Computed values

MoWSe$_{3}$Te, two-dimensional (2D) nanosheet
functional: HSE06@PBE
remark: doubtful
electron affinity χ: 3.16 eV

chalcopyrite ZnGeAs$_{2}$, neutral Ge vacancy, 32-atom supercell, referenced to the pure elements
functional: SevenNet-0+D3(BJ) (machine-learned potential)
E$_{form}$: 1.84 eV

W$_{3}$MoS$_{7}$Se (space group P3m1), neutral Se vacancy, 48-atom supercell, referenced to the pure elements
functional: PET-OMat-S+D3(BJ) (machine-learned potential)
E$_{form}$: 2.85 eV

molybdenum tungsten sulfide (MoW$_{2}$S$_{6}$), neutral S-on-Mo antisite defect in a sheet, 36 atoms/cell
functional: PBE+rVV10L
ionization potential: 5.37 eV

CaCdC$_{2}$O$_{6}$ (space group R$\bar{3}$), Ga on the C site, 1/8 substitution
functional: PBE
remark: doubtful: it includes the strain energy of another functional's geometry
substitution energy E$_{sub}$: 3.41 eV

CsYCdSe3 (space group Cmcm), Al substituting for Cd, 16.7% Al
functional: r²SCAN
unit cell dimension a: 4.261 Å
unit-cell edge length b: 16.15 Å
c-axis lattice parameter: 11.16 Å
average of the 4 shortest interatomic distances from the doping site: 2.396 Å
lattice volume change on a per-atom basis: -0.329 %

SbVC$_{2}$ (space group R3m)
functional: HSE06
theoretical electronic band gap: 0.29 eV

Hf$_{3}$Rh$_{3}$Si$_{2}$Ge (space group P$\bar{6}$)
functional: LDA
remark: doubtful: it includes the strain energy of another functional's geometry
mixing energy relative to HfRhGe and HfRhSi in the P$\bar{6}$2m structure: -10.37 meV per atom